DFT results

| Compound | System | Theory | Remark | Result |
|---|---|---|---|---|
| SF₆ on fluorinated m-ZrO₂(1̄11), surface F density 18.0 × 10¹⁴ cm⁻² | molecular adsorption, coverage 0.75 nm⁻² | r²SCAN+rVV10 | the surface is metastable, as it has a lower form | shortest adsorbate–surface F–Zr distance 3.00 Å; largest S-F bond length change, adsorbed minus free molecule 0.027 Å |
| HF on the bare ZrN(100) surface | coverage 0.73 per nm², reacted: split into F (on Zr) and H (on Zr), 1 F-H bond opened | vdW-DF2 | - | shortest adsorbate–surface F–Zr distance 1.99 Å |